wurtzite gallium nitride (space group P6<sub>3</sub>mc, No. 186), F<sub>i</sub>, charge 0, spin 1/2, about Cs symmetry, nucleus: N with 3 Ga at 1.88 to 1.95 Å and 1 F at 2.14 Å, with the most spin by r²SCAN on HSE06 geometries (remark: this charge is never the stable one) => quadrupole coupling eQVzz/h of ¹⁴N 3.79 MHz, net spin on the atom (in its Voronoi cell) 0.784 electrons
N* on clean Ge(100) (asymmetric-dimer p(2×2) phase), adsorbate loading of 0.78 per nm² by r²SCAN+rVV10 (remark: this method missed its lab check; the gap nearly closes, so it's sensitive to the cell and method; a bond of the surface opens) => adsorption energy (negative if bound) -3.70 eV, adsorption energy (against half a free N2 molecule) 1.10 eV
Ge dangling bond back-bonded to three O atoms near the GeO<sub>2</sub>/Ge(111) interface, 5.9 Å into the amorphous GeO2 from interface 2, total charge 0, reaction: Ge• + H2 → Ge-H + H by HSE06 + transition-state theory with a kT/h prefactor (remark: one path at one site in one model; not checked against measurements) => log10 of the zero-point-corrected forward rate per second (at 125 °C) 0.1, log10 of the zero-point-corrected forward rate per second (at 400 °C) 5.5
MoCl<sub>5</sub> on NH-terminated TiN(111), with 1 ML NH in the next-layer N sites, intact molecule, surface coverage 1.08 nm^-2 by r²SCAN+rVV10 (remark: not checked against measurements; an idealized termination) => adsorption energy (negative if bound) -2.46 eV
COOH(ads) → CO<sub>2</sub>(ads) + H(ads) on IrAl(110) with mixed Al/Ir termination by harmonic transition-state theory on r²SCAN+rVV10//rev-vdW-DF2 (remark: the same calculation in rev-vdW-DF2 missed its lab check on barriers) => log10 of the forward rate constant in s⁻¹ (200 °C) 4.2, log10 of the forward rate constant in s⁻¹ (300 °C) 5.7, log10 of the forward rate constant in s⁻¹ (400 °C) 6.8, log10 of the backward rate constant in s⁻¹ (300 °C, per site at unit coverages) 4.4
amorphous InGaZnO_x (In/Ga/Zn molar ratio 1/2/1), O atom (neighbours Ga at 1.85 Å (which has 5 O), Zn at 1.91 Å (4 O), In at 2.13 Å (7 O)), defect-free, melt-quenched sample 2, broadened by 1 eV, energy scale aligned to the experimental peak of ZnO by r²SCAN with half a core hole (remark: not checked against measurements; a learned potential made the glass) => peak cross-section of the O K-edge absorption (1st of 4 peaks) 1.16 Mb, peak cross-section of the O K-edge absorption (2nd of 4 peaks) 0.89 Mb, peak cross-section of the O K-edge absorption (3rd of 4 peaks) 0.75 Mb, peak cross-section of the O K-edge absorption (4th of 4 peaks) 0.55 Mb
formation of [Ag(CH<sub>2</sub>N<sub>5</sub>)(H<sub>2</sub>O)] and 3 H<sub>2</sub>O from [Ag(H<sub>2</sub>O)<sub>4</sub>]⁺ and CH<sub>2</sub>N<sub>5</sub>⁻ in aqueous solution, ligand, in any protonation state: 5-aminotetrazolate by ωB97M-V/SMD//B3LYP-D4 with 12 explicit outer waters (remark: this method missed its lab check; the method's mean absolute error on like measurements is 1.8 log units) => log10 of the binding constant at 25 °C 1.9, standard Gibbs energy of reaction at 25 °C -10.7 kJ/mol
gaseous ZrCl3(OtBu), name: (tert-butoxo)trichlorozirconium by ωB97M-V without VV10//ωB97X-D3(BJ) (remark: not checked against measurements) => mean static electronic polarizability 20.4 Å³